compound	space group	case	theory	remark	result
tungsten disulphide (WS2)	No. 187	substitutional Re on the W site, Wyckoff position 2h (1/3, 2/3, 0.32)	r2SCAN+rVV10 with HSE06 band edges	-	no. of unpaired electrons for defect charge +1 0.00; no. of unpaired electrons for defect charge 0 1; no. of unpaired electrons for defect charge -1 0.00
UCaBa2O6	No. 12	U monovacancy	r2SCAN with HSE06 band edges	further charges may be stable	no. of unpaired electrons for defect charge +4 0.00; no. of unpaired electrons for defect charge +3 1; no. of unpaired electrons for defect charge +2 0.00; no. of unpaired electrons for defect charge 0 0.00; no. of unpaired electrons for defect charge -2 0.00; no. of unpaired electrons for defect charge -4 0.00
CdCu2GeTeS3	No. 8	H at an interstitial site	r2SCAN with HSE06 band edges	-	no. of unpaired electrons for defect charge +1 0.00; no. of unpaired electrons for defect charge 0 1
ordered Cd0.75Zn0.25O	No. 31	substitutional Li on the Cd site, Wyck. 4b, frac. coords. 0.25 0.33 0.5	r2SCAN with HSE06 band edges	-	no. of unpaired electrons for defect charge +1 0.00; no. of unpaired electrons for defect charge 0 1; no. of unpaired electrons for defect charge -1 0.00
ZnMg2P2	No. 156	Mg self-interstitial	r2SCAN with HSE06 band edges	further charges may be stable	no. of unpaired electrons for defect charge +2 0.00; no. of unpaired electrons for defect charge +1 1; no. of unpaired electrons for defect charge 0 0.00
KNaSmTaO5	P4/nmm	W on Ta's site	r2SCAN with HSE06 band edges	-	no. of unpaired electrons for defect charge +1 0.00; no. of unpaired electrons for defect charge 0 1
ScSe2	No. 12	Sc monovacancy	r2SCAN with HSE06 band edges	-	no. of unpaired electrons for defect charge -2 1; no. of unpaired electrons for defect charge -3 0.00
HgCu2SiTe2Se2	No. 5	Si monovacancy	r2SCAN+rVV10 with HSE06 band edges	-	no. of unpaired electrons for defect charge 0 0.00; no. of unpaired electrons for defect charge -2 0.00; no. of unpaired electrons for defect charge -3 1
ZnWN2	P63/mmc	interstitial W	r2SCAN with HSE06 band edges	further charges may be stable	no. of unpaired electrons for defect charge +2 0.00; no. of unpaired electrons for defect charge +1 1; no. of unpaired electrons for defect charge 0 0.00
LuNbO4	P2/c	Ti on Nb's site	r2SCAN with HSE06 band edges	-	no. of unpaired electrons for defect charge +1 0.00; no. of unpaired electrons for defect charge 0 1; no. of unpaired electrons for defect charge -1 0.00
ordered ZnGeAs1.5P0.5	No. 5	substitutional vanadium on the Zn site	r2SCAN with HSE06 band edges	-	no. of unpaired electrons for defect charge +1 2; no. of unpaired electrons for defect charge 0 3
potassium hexafluoroarsenate (KAsF6)	No. 166	F monovacancy	r2SCAN with HSE06 band edges	-	no. of unpaired electrons for defect charge +1 0.00; no. of unpaired electrons for defect charge 0 1; no. of unpaired electrons for defect charge -1 0.00